DFT results

According to transition-state theory on rev-vdW-DF2//r²SCAN+rVV10, the reaction MoO2Cl2 → MoO2Cl2* (between the inhibitors) at a full inhibitor layer of butylsilane (bound by SiH3(nBu) → SiC4H11* + ½ H2; 5.6 per nm²) on clean TiN(100) surface (10 Pa gas pressure, 1.78 nm² cell) (remark: not checked against measurements; from a constrained structure, not a true saddle; the reference layer relaxed to a lower form; the top may be a constrained point on the way into the layer; with estimated vibrations) has a Arrhenius activation energy of the reaction from the adsorbed state (400 °C) of 3.26 eV, a log10 of the rate constant of the reaction from the adsorbed state in s⁻¹ (400 °C) of -12.3, a log10 of the reverse rate constant in s⁻¹ (400 °C) of -33.3 and a log10 of the reaction probability per collision (400 °C) of -27.9.
According to transition-state theory on HSE06-D3(BJ)//r²SCAN+rVV10, the reaction O-H* + Hf(NMe2)4 → O-Hf(NMe2)3* + HNMe2 (Hf(NMe2)4 = tetrakis(dimethylamido)hafnium) at a full inhibitor layer of pyrrole (bound by pyrrole + OH* → C4H4N* + H2O; 3.3 per nm²), less one molecule per cell, on amorphous HfO2 film surface with an areal OH density of 6.7/nm² (10 Pa gas pressure, 1.19 nm² cell) (remark: not checked against measurements; one patch of a glass that a learned potential made; the top may be a constrained point on the way into the layer; with estimated vibrations) has a Arrhenius activation energy of the reaction from the adsorbed state (250 °C) of 0.34 eV, a log10 of the rate constant of the reaction from the adsorbed state in s⁻¹ (250 °C) of 5.6, a log10 of the reverse rate constant in s⁻¹ (250 °C) of 1.6 and a log10 of the reaction probability per collision (250 °C) of -1.1.
According to transition-state theory on rev-vdW-DF2//r²SCAN+rVV10, the reaction Ru(tmm)(CO)3 → Ru(tmm)(CO)2* + CO* (Ru(tmm)(CO)3 = tricarbonyl(trimethylenemethane)ruthenium) at a full inhibitor layer of CF3C2H4SH (bound by CF3C2H4SH → C3H4SF3* + ½ H2; 5.7 per nm²) on bare Ru(0001) (1.57 nm² cell, gas at 10 Pa) (remark: not checked against measurements; from a constrained structure, not a true saddle; the inhibitors move aside, over an unknown barrier; with estimated vibrations) has a Arrhenius activation energy of the reaction from the adsorbed state (250 °C) of 6.04 eV, a log10 of the rate constant of the reaction from the adsorbed state in s⁻¹ (250 °C) of -45.7 and a log10 of the reaction probability per collision (250 °C) of -62.2.
At the transition-state theory on rev-vdW-DF2//r²SCAN+rVV10 level, the reaction MoO2(acac)2 → MoO(acac)2* + O* (MoO2(acac)2 = bis(acetylacetonato)dioxomolybdenum) at a full inhibitor layer of acetic acid (bound by AcOH → C2H3O2* + ½ H2; 7.4 per nm²), less one molecule per cell, on W(110) (clean surface) (10 Pa gas pressure, 1.48 nm² cell) (remark: not checked against measurements; from a constrained structure, not a true saddle; its electronic state is in doubt; the inhibitors move aside, over an unknown barrier; with estimated vibrations) shows a Arrhenius activation energy of the reaction from the adsorbed state (250 °C) of 1.67 eV, a log10 of the rate constant of the reaction from the adsorbed state in s⁻¹ (250 °C) of -7.0, a log10 of the reverse rate constant in s⁻¹ (250 °C) of -5.6 and a log10 of the forward rate per site in s⁻¹, ignoring the reverse reaction (250 °C) of -16.5.
According to transition-state theory on rev-vdW-DF2//r²SCAN+rVV10, the reaction HfCp(NMe2)3 → C11H22HfN3* + H* (by C-H scission; HfCp(NMe2)3 = (cyclopentadienyl)tris(dimethylamido)hafnium) at a full inhibitor layer of isopropanol (bound by iPrOH → C3H7O* + ½ H2; 3.4 per nm²) on bare Cu(111) (1.48 nm² cell, gas at 10 Pa) (remark: not checked against measurements; the inhibitors move aside, over an unknown barrier; with estimated vibrations) has a Arrhenius activation energy of the reaction from the adsorbed state (250 °C) of 1.11 eV, a log10 of the rate constant of the reaction from the adsorbed state in s⁻¹ (250 °C) of 2.1 and a log10 of the reaction probability per collision (250 °C) of -12.5.
At the transition-state theory on r²SCAN+rVV10 level, the reaction O-H* + Si(nBu)(OH)3 → O-Si(nBu)(OH)2* + H2O (Si(nBu)(OH)3 = butyltrihydroxysilane) on amorphous SiO2 film surface with an areal OH density of 4.1/nm² (10 Pa gas pressure, 1.45 nm² cell) (remark: this method missed its lab check on sticking probabilities; one patch of a glass that a learned potential made; the slab has a lower form; with estimated vibrations) shows a Arrhenius activation energy of the reaction from the adsorbed state (250 °C) of 1.14 eV, a log10 of the reverse rate constant in s⁻¹ (250 °C) of -2.2 and a log10 of the reaction probability per collision (250 °C) of -6.7.
According to transition-state theory on optB88-vdW//r²SCAN+rVV10, the reaction Mo(NtBu)2(NMe2)* + H2 → MoH(NtBu)2* + HNMe2 on hydroxylated monoclinic ZrO2(-111), with 4.5 bridging OH per nm², carrying the product of O-H* + Mo(NtBu)2(NMe2)2 → O-Mo(NtBu)2(NMe2)* + HNMe2 (10 Pa gas pressure, 1.33 nm² cell) (remark: not checked against measurements) has a Arrhenius activation energy of the reaction from the adsorbed state (250 °C) of 1.72 eV, a log10 of the rate constant of the reaction from the adsorbed state in s⁻¹ (250 °C) of -5.9, a log10 of the reverse rate constant in s⁻¹ (250 °C) of -1.5, a Arrhenius activation energy of desorption of the gaseous product (250 °C) of 0.81 eV, a log10 of the rate constant of desorption of the gaseous product in s⁻¹ (250 °C) of 9.8 and a log10 of the reaction probability per collision (250 °C) of -18.7.
At the transition-state theory on HSE06-D3(BJ)//r²SCAN+rVV10 level, the reaction N-H* + HfCl4 → N-HfCl3* + HCl at a full inhibitor layer of (3-aminopropyl)triethoxysilane (bound by APTES → SiC9H22NO3* + H*; 1.7 per nm²) on a-Si3N4 with 4.3 NH2/nm² and 4.3 NH/nm² (10 Pa gas pressure, 1.16 nm² cell) (remark: not checked against measurements; its edge-sharing tetrahedra may be unusually reactive; one patch of a glass that a learned potential made; the reference layer relaxed to a lower form; the slab has a lower form; with estimated vibrations) shows a Arrhenius activation energy of the reaction from the adsorbed state (250 °C) of 1.43 eV, a log10 of the rate constant of the reaction from the adsorbed state in s⁻¹ (250 °C) of -0.7 and a log10 of the reaction probability per collision (250 °C) of 0.0.